Calculated properties

crystal & space group & case & theory & result \\
\hline
AgCaSb & P6$_3$mc & 121Sb Mössbauer effect & r2SCAN+rVV10 & isomer shift (IS) at the Sb site relative to InSb 1.52 mm/s; e²qQ for Sb 0.38 mm/s; EFG V$_{zz}$ (Sb) -0.87 ×10²¹ V/m²; asymmetry parameter of the electric field gradient at Sb 0.00 \\
Fr2AgSbBr6 & Fm-3m & 121Sb Mössbauer spectrum & r2SCAN+rVV10 & isomer shift (IS) at the Sb site relative to InSb -9.20 mm/s; e²qQ for Sb 0.00 mm/s \\
Ba$_3$Sb$_3$Sr & P2$_1$3 & 121Sb Mössbauer effect & r2SCAN+rVV10 & isomer shift (IS) at the Sb site relative to InSb 0.79 mm/s; e²qQ for Sb -1.85 mm/s; EFG V$_{zz}$ (Sb) 4.22 ×10²¹ V/m²; asymmetry parameter of the electric field gradient at Sb 0.29 \\
BiCaO$_6$SbSr & P222 & 121Sb Mössbauer effect & r²SCAN & isomer shift (IS) at the Sb site relative to InSb 7.79 mm/s; e²qQ for Sb -0.36 mm/s; EFG V$_{zz}$ (Sb) 0.83 ×10²¹ V/m²; asymmetry parameter of the electric field gradient at Sb 0.64 \\
CrSb$_2$Ti$_8$ & Immm & 121Sb Mössbauer effect & r²SCAN & isomer shift (IS) at the Sb site relative to InSb 2.80 mm/s; e²qQ for Sb -1.98 mm/s; EFG V$_{zz}$ (Sb) 4.52 ×10²¹ V/m²; asymmetry parameter of the electric field gradient at Sb 0.62 \\
La3InSb & Fmmm & 121Sb Mössbauer spectrum & r2SCAN+rVV10 & isomer shift (IS) at the Sb site relative to InSb 1.21 mm/s; e²qQ for Sb -2.26 mm/s; EFG V$_{zz}$ (Sb) 5.16 ×10²¹ V/m²; asymmetry parameter of the electric field gradient at Sb 0.30 \\
S$_3$Sb$_2$ & R$\bar{3}$m & 121Sb Mössbauer effect & r2SCAN+rVV10 & isomer shift (IS) at the Sb site relative to InSb -7.97 mm/s; e²qQ for Sb 0.39 mm/s; EFG V$_{zz}$ (Sb) -0.90 ×10²¹ V/m²; asymmetry parameter of the electric field gradient at Sb 0.00 \\
Fe$_4$GaSb$_{12}$ & Im$\bar{3}$ & 121Sb Mössbauer effect & r²SCAN & isomer shift (IS) at the Sb site relative to InSb -0.84 mm/s; e²qQ for Sb 8.38 mm/s; EFG V$_{zz}$ (Sb) -19.1 ×10²¹ V/m²; asymmetry parameter of the electric field gradient at Sb 0.65 \\